With MACE-MPA-0 (machine-learned potential), we obtain for V_Pt (q = 0) (next to 2 Pt and 8 Ti) in tetragonal Pt5Ti3 (space group P4/mmm, No. 123) (Pt-rich environment, 32 atoms per supercell) a ΔEf of 2.51 eV.
With r2SCAN+rVV10, we obtain for a neutral Ti vacancy in Ti2GeN (space group R-3m) (28-atom cell, from the pure elements) a ΔEf of 2.03 eV.
With PET-OMAD-S (machine-learned potential), we obtain for Pt_Mo (q = 0) in orthorhombic Ir3Mo2PtW2 (space group Pmm2, No. 25) (32-atom supercell, elemental reference states) a ΔEf of 0.36 eV.
Calculations on Ga_i (q = 0) in monoclinic Ga4Se3Te (space group P21/m, No. 11) (32-atom supercell, elemental reference states) with LDA (remark: doubtful: it includes the strain energy of another functional's geometry) yield a ΔEf of 1.16 eV.
Calculations on V_As (q = 0) (site 7 of 7) in monoclinic Al5As7Ga3P (space group Pm, No. 6) (32-atom supercell, elemental reference states) with PBEsol yield a ΔEf of 3.58 eV.
With AM05, we obtain for Pd_Sb (q = 0) (site 2 of 3) in tetragonal CaPd3Sb4Sr2 (space group P-4m2, No. 115) (30-atom supercell, elemental reference states) (remark: doubtful: it includes the strain energy of another functional's geometry) a ΔEf of 0.80 eV.
Calculations on V_P (q = 0) (site 4 of 4) in triclinic Al7As4GaP4 (space group P1, No. 1) (32-atom supercell, elemental reference states) with r2SCAN yield a ΔEf of 4.14 eV.
Calculations on Ga_i (q = 0) in orthorhombic As2Ga5InP4 (space group C222, No. 21) (24-atom supercell, elemental reference states) with r2SCAN yield a ΔEf of 3.85 eV.